Calculated properties

clean (110) surface of tungsten, reaction Hf(OtBu)4 → C16H35HfO4* + H* (by C-H scission; Hf(OtBu)4 = tetrakis(tert-butoxo)hafnium) at a full inhibitor layer of acetylacetone (enol) (bound by Hacac → C5H7O2* + ½ H2; 2.7 per nm²), lateral cell area 1.48 nm², under 10 Pa of gas / transition-state theory on optB88-vdW//r2SCAN+rVV10 (remark: not checked against measurements; assumes that the H is carried off; with estimated vibrations) / lg(r_net / s⁻¹) per site, competing pathways excluded, T = 150 °C -25.4 / lg(r_net / s⁻¹) per site, competing pathways excluded, T = 250 °C -22.0 / lg(r_net / s⁻¹) per site, competing pathways excluded, T = 350 °C -19.7
MoCp(CO)2(NO) adsorbed on Mo(110) / rev-vdW-DF2 (remark: some starts fell apart, so it may be short-lived) / minimum Mo(ads)-Mo(surf) bond distance 2.80 Å / nearest surface Mo distance from adsorbate C 2.20 Å / nearest surface Mo distance from adsorbate O 2.09 Å / nearest surface Mo distance from adsorbate N 2.09 Å / longest molybdenum-carbon bond length in the adsorbate 2.35 Å / d(C–C) in the adsorbate 1.43 Å
4H-SiC, P-vacancy pair (P_Si–V_Si), at the lowest point of the migration energy curve / HSE06 (remark: a rival form or path lies close; not checked against measurements) / minimum principal component of the elastic dipole tensor, charge state +1, Fermi level at the valence band maximum (positive for expansion) -34.3 eV / intermediate principal value of the force dipole tensor (elastic dipole, positive for dilation of the crystal) in the +1 charge state, EF at the valence band top -5.6 eV / largest eigenvalue of the defect force-dipole tensor at charge +1, with the Fermi level at the valence band edge (positive when the defect expands the lattice) -2.7 eV
the gas-phase dissociative electron attachment e⁻ + ScCl2(OEt) → ScCl(OEt)⁻ + Cl / ωB97M-V//ωB97X-D3(BJ) (remark: not checked against measurements) / thermochemical threshold at 0 K 4.23 eV
amorphous InGaZnO4 (a-InGaZnO4), O atom (neighbours Ga at 1.81 Å (which has 4 O), Zn at 1.97 Å (4 O), In at 2.08 Å (6 O)), defect-free, melt-quenched sample 6, broadened by 1 eV, energy scale aligned to the experimental peak of ZnO / LAK with a full core hole on r2SCAN geometries (remark: not checked against measurements; a learned potential made the glass) / oxygen K-edge photoabsorption cross section at peak 1 of 4 0.87 Mb / maximum cross-section σ_max of O K-edge absorption peak 2 of 4 0.96 Mb / absolute height of the 3rd of 4 oxygen K-edge absorption peaks 0.76 Mb / O K-edge XAS peak cross-section (peak 4 of 4) 0.40 Mb
single Hf-for-Al substitution 2.1 Å under the mixed Al–Co termination of CoAl(110) / BEEF-vdW on rescaled rev-vdW-DF2 geometries (remark: the same calculation in rev-vdW-DF2 missed its lab check on pure metals) / formation energy of substitutional Hf on the Al site (referenced to the elemental solids) 0.38 eV / segregation energy ΔE_seg referenced to a like site 4.1 Å beneath the surface (negative values favour this site) -0.24 eV
α-SnO, substitutional As on the O site (As_O) / DD-RSH-CAM (remark: this charge state isn't settled) / minimum As–Sn interatomic distance in charge state +1 2.58 Å / off-centre displacement of the As atom at charge +1 0.22 Å / minimum As–Sn interatomic distance in charge state 0 2.58 Å / off-centre displacement of the As atom at charge 0 0.20 Å / minimum As–Sn interatomic distance in charge state -1 2.59 Å / off-centre displacement of the As atom at charge -1 0.09 Å
the gas-phase ion-pair formation e⁻ + ZrCl3(OMe) → ZrCl2(OMe)⁺ + Cl⁻ + e⁻ / PBE0-D3(BJ)//ωB97X-D3(BJ) (remark: not checked against measurements) / thermochemical threshold at 0 K 8.55 eV
perovskite-type SrTiO3/CaTiO3 superlattice with (001) interfaces, 1 and 1 cation planes in turn, stress-free, space group Pmc21, pseudocubic axes a ≤ b / PBEsol on r2SCAN+rVV10 geometries (remark: not checked against measurements) / average a-axis dynamical effective charge of strontium 2.53 e / average Born effective charge of Sr along the b axis 2.53 e / ⟨Z*cc⟩ of Sr 2.51 e / average a-axis dynamical effective charge of calcium 2.51 e / average Born effective charge of Ca along the b axis 2.51 e / ⟨Z*cc⟩ of Ca 2.43 e
gaseous GeF(NH2)3, name: triaminofluorogermane / ωB97M-V//ωB97X-D3(BJ) (remark: the ion is at best metastable) / Ge 4p character of the excess-electron orbital in the relaxed anion 30 % / Ge 4s character of the excess-electron orbital in the relaxed anion 23 % / N 2p character of the excess-electron orbital in the relaxed anion 22 % / F 2p character of the excess-electron orbital in the relaxed anion 9 % / H 1s character of the excess-electron orbital in the relaxed anion 6 % / fraction of the relaxed anion's excess-electron orbital outside the occupied free-atom shells 7 %
solid BiCl3, molecular crystal, space group Pnma / rev-vdW-DF2 (remark: this method missed its lab check on differences between like compounds; the crystal's bond lengths may be wrong, to judge by measurements) / ΔZPE of sublimation -2.1 kJ mol⁻¹
CsCl-type TiRh, structure optimized with r2SCAN / r2SCAN with spin–orbit coupling (remark: the lattice has imaginary phonons at 295 K in one or more functionals) / average Fermi velocity 4.12 ×10⁵ m/s
p(2×2)-O/Ir(111) (0.25 ML, fcc hollow), Al atom (bonded to 2 C and Cl, and to O of the surface) of intact adsorbed AlMe2Cl, adsorbed at an areal density of 0.98/nm² / r2SCAN ΔSCF on r2SCAN+rVV10 geometries (remark: not checked against measurements; at best metastable, as a reacted form is lower) / Al 2p3/2 binding energy shift relative to Al bonded to 2 C and Cl in gas-phase AlMe2Cl, with the work function of the adsorbate-free surface added -2.17 eV / initial-state part of the Al 2p3/2 shift (relative to Al bonded to 2 C and Cl in gaseous AlMe2Cl, after adding the adsorbate-free surface's work function) -0.12 eV / final-state (screening) part of the Al 2p3/2 shift (relative to Al bonded to 2 C and Cl in gaseous AlMe2Cl, after adding the adsorbate-free surface's work function) -2.05 eV
non-crystalline SiO2 with 4.1 surface OH groups per square nanometer, reaction [C5H12O2Si]H* + RuO4 → [C5H12O2Si]ORuO2(OH)* at a full inhibitor layer of trimethoxy(propyl)silane (bound by Si(nPr)(OMe)3 + H* → SiC5H13O2* + CH4O; 2.8 per nm²), less one molecule per cell,, A = 1.45 nm² per cell / r2SCAN+rVV10 (remark: not checked against measurements; one patch of a glass that a learned potential made; the slab has a lower form) / energy of the transition state with respect to the separated reactants 0.26 eV / transition-state energy relative to the adsorbed state 0.95 eV / reaction energy with the products still adsorbed, referenced to the separated reactants -1.74 eV
a free-standing (201) film of 5 cation layers cut from antipolar orthorhombic (Pbca) ZrO2, indexed on a 10.1 × 5.3 × 5.1 Å cell, bare / PBEsol on r2SCAN+rVV10 geometries (remark: not checked against measurements) / energy of the parent bulk crystal relative to the bulk monoclinic (P21/c) phase 41.0 meV per cation
clean (111) surface of copper, reaction [C5H7O2]* + MoO2Cl2 → Cl* + [C5H7O2]MoO2Cl* at a full inhibitor layer of acetylacetone (enol) (bound by Hacac → C5H7O2* + ½ H2; 2.7 per nm²), lateral cell area 1.48 nm², under 10 Pa of gas / transition-state theory on optB88-vdW//r2SCAN+rVV10 (remark: not checked against measurements; the adsorbed precursor is ionized, so this holds only at about one per cell; the product can fall back, so it assumes a further step that takes 1 s; with estimated vibrations) / lg(r_net / s⁻¹) per site, competing pathways excluded, T = 250 °C -4.1 / lg(r_net / s⁻¹) per site, competing pathways excluded, T = 400 °C -6.1 / lg(r_net / s⁻¹) per site, competing pathways excluded, T = 550 °C -7.3
dissociation of adsorbed SiI2 into adsorbed SiI and I on the Co/Si-terminated CoSi(100) surface / RPBE//rev-vdW-DF2 / Ea from the adsorbed reactant 0.17 eV / transition-state level on the energy profile, with the gas-phase reactant as zero -2.22 eV
gas-phase dissociative ionization e⁻ + SnMe(NH2)2 → SnMe(NH2) + NH2⁺ + 2 e⁻ / CCSD(T)//ωB97X-D3(BJ) (remark: not checked against measurements) / thermochemical threshold at 0 K 12.71 eV
Al(acac)Cl* dissociation to AlCl* and acac* on Al/Ni-terminated NiAl(110), acac: acetylacetonate / harmonic transition-state theory on RPBE//rev-vdW-DF2 / log₁₀ of the forward rate constant kf (s⁻¹) at 200 °C -6.0 / log₁₀ of the forward rate constant kf (s⁻¹) at 300 °C -2.7 / log₁₀ of the forward rate constant kf (s⁻¹) at 400 °C -0.3 / log10 of the reverse rate constant in s⁻¹ at 300 °C, per site at unit coverages 5.2
non-crystalline HfO2 with 6.7 surface OH per nm², reaction O-H* + AlEt3 → O-AlEt2* + C2H6 (first ligand exchange), A = 1.19 nm² per surface cell / transition-state theory on RPBE//r2SCAN+rVV10 (remark: r2SCAN+rVV10 missed its lab check on barriers; one patch of a glass that a learned potential made) / log10 of the surface reaction rate constant in s⁻¹, starting from the adsorbed state, at 100 °C 10.6 / log10 of the surface reaction rate constant in s⁻¹, starting from the adsorbed state, at 200 °C 10.9 / log10 of the surface reaction rate constant in s⁻¹, starting from the adsorbed state, at 300 °C 11.1 / log10 of the surface reaction rate constant in s⁻¹, starting from the adsorbed state, at 400 °C 11.2
Sc–As pair (neutral atoms, isolated), lowest state found, referenced to the free atoms / scalar-relativistic MP2 (remark: not checked against measurements) / interaction energy at a separation of 0.25 Å 7595.1 eV / interaction energy at a separation of 0.3 Å 4931.9 eV / interaction energy at a separation of 0.35 Å 3391.6 eV / interaction energy at a separation of 0.4 Å 2433.0 eV / interaction energy at a separation of 0.45 Å 1724.7 eV / interaction energy at a separation of 0.5 Å 1231.0 eV
wurtzite ZnO (P63mc), substitutional Ir on the Zn site (Ir_Zn) / DD-RSH-CAM / minimum Ir–O interatomic distance in charge state 0 2.10 Å / off-centre displacement of the Ir atom at charge 0 0.17 Å
an adatom of H on free-standing monolayer 1T-SnS2 / r2SCAN+rVV10 (remark: such values missed their lab check) / donor level (+/0) above Ev 1.49 eV / donor level (+/0) below Ec 0.46 eV / ε(+1/0) vs. vacuum -5.62 eV / acceptor level (0/-) above Ev 2.05 eV / acceptor level (0/-) below Ec -0.09 eV / ε(0/-1) vs. vacuum -5.07 eV
the aqueous cleavage of the Ge-H bond of GeH3-H by OH⁻, 3 further explicit waters, etchant at 1 mol/L, an alternative to the lowest path found, direct path with no adduct / r2SCAN-D4/SMD//B3LYP-D4 (remark: this method missed its lab check; ωB97M-V's barriers for Ge and SiGe are far above those from measured etch rates) / Gibbs energy of activation at 25 °C taken as the largest increase from the reactants or any preceding minimum 121.1 kJ mol⁻¹
amorphous HfO2 MIM capacitor with Ru(0001) electrodes, Ru atom (bonded to 9 Ru at 2.54 to 2.75 Å and 1 Hf at 2.69 Å; in the electrode's outer plane) in a stack / r2SCAN (remark: one small model of the interface; the stack has a lower, rebuilt form) / Ru Bader charge (ground state) -0.37 e
gas-phase reaction SiH3N(C(CH3)(NCH(CH3)2))(CH(CH3)2) → SiH3N(C(CH3)(NCHCH3))(CH(CH3)2) + CH3 / a collision-limit estimate on r2SCAN-D4//PBE0-D3(BJ) with Lindemann falloff (remark: not checked against measurements) / log k upper limit (base 10, k in s⁻¹) at 300 °C and 100 Pa N2 -5.5
disordered RuO2 layer on Ru(0001), with 3.8 OH per nm² (a model of ruthenium's native oxide) versus amorphous SiO2 with 4.1 OH per nm², initial uptake of tricarbonyl(trimethylenemethane)ruthenium after the inhibitor aniline (100 Pa; a layer with a one-molecule gap in each cell wherever it stays), precursor supplied at 10 Pa / transition-state theory on optB88-vdW//r2SCAN+rVV10 (no better than guessing on published processes) (remark: r2SCAN+rVV10 missed its lab check on sticking probabilities; first steps on ideal surfaces, not a film's selectivity; one patch of a glass that a learned potential made; the limits are for a further step that takes 1 s or no time; the reference surface relaxed to a lower form; the slab has a lower form; this approach missed its lab check on selectivity; uptake on oxidised Ru is rough) / lower-bound log₁₀ uptake-rate ratio, oxidised Ru/SiO2, at 250 °C -6.1 / lower-bound log₁₀ uptake-rate ratio, oxidised Ru/SiO2, at 350 °C -5.0 / log10(rox-Ru/r_SiO2) upper bound (250 °C) -1.9 / log10(rox-Ru/r_SiO2) upper bound (350 °C) 0.5
non-crystalline Al2O3 with 7.2 surface OH groups per square nanometer, bis(ethylcyclopentadienyl)ruthenium adsorbed on a full inhibitor layer of bis(dimethylamino)dimethylsilane (bound by SiMe2(NMe2)2 + H* → SiC4H12N* + C2H7N; 1.8 per nm²), lateral cell area 1.11 nm², under 10 Pa of gas / transition-state theory on rev-vdW-DF2//r2SCAN+rVV10 (remark: not checked against measurements; one patch of a glass that a learned potential made; the slab has a lower form; with estimated vibrations) / log10(equilibrium coverage) of the molecularly adsorbed species at 250 °C, as a fraction of sites and with reactions neglected -8.9
dissociative electron attachment to gas-phase GeH(GeH3) yielding H⁻ and Ge(GeH3) / CCSD(T)//ωB97X-D3(BJ) (remark: not checked against measurements) / thermochemical threshold at 0 K 2.18 eV
SiO2 on Si0.5Ge0.5(001) biaxially strained to the Si lattice constant, Ge atom (bonded to 1 B at 2.08 Å, 2 Si at 2.43 to 2.44 Å and 1 Ge at 2.45 Å; bonded to the added B; 2.0 Å into the Si0.5Ge0.5 from the interface) at a Si dangling bond (backed by two Si and one Ge, a centre of the Pb family) with B in place of the Si (charge 0; 1.2 Å into the Si0.5Ge0.5 from the interface) in a stack / HSE06 ΔSCF (remark: atoms' shifts narrowly missed their lab check; one small model of the interface; the alloy is an ordered stand-in) / Ge 2p XPS peak shift towards higher binding energy from the mean peak position inside defect-free Si0.5Ge0.5 -0.02 eV
Na-Al co-doped wurtzite ZnO with 8.33% Na and 8.33% Al on the cation sites, no applied stress, one SQS realization with cell contents Zn40Na4Al4O48 / r2SCAN (remark: not checked against measurements) / clamped static relative permittivity perpendicular to the c axis 8.78 / static dielectric constant along c at fixed strain 9.61
amorphous Ga-Zn-O with Ga:Zn = 2:1, Ga atom (neighbours O at 1.81, 1.83, 1.86 and 1.96 Å; nearest metal Zn at 2.74 Å; 4.65 Å from the defect) at an O vacancy (charge +1; the missing O was bonded to 3 Ga; nearest metals Ga at 1.8 Å, Ga at 1.9 Å, Ga at 2.7 Å, Ga at 3.4 Å and Zn at 3.4 Å) / r2SCAN (remark: not checked against measurements; a learned potential made the glass; this method's Ga and In couplings were 30 to 70% too small in two measured radicals; the isotropic part lacks core polarization; this form is never the stable one in HSE06) / isotropic component of the ⁶⁹Ga hyperfine coupling tensor 109 MHz / ⁶⁹Ga principal hyperfine coupling (smallest in magnitude) 106 MHz / ⁶⁹Ga hyperfine tensor eigenvalue of second-largest magnitude 106 MHz / ⁶⁹Ga hyperfine tensor eigenvalue of greatest magnitude 116 MHz